According to PBEsol, a lone W adatom at a step of V(110) whose edge runs along a close-packed row (remark: the adatom is metastable, as it's lower once it enters or rearranges the surface) has a minimum V distance at the step's foot of 2.32 Å, a Bader net atomic charge at the bottom of the step of -0.77 e and an absolute value of the Hirshfeld magnetic moment at the step's foot of 0.00 μB.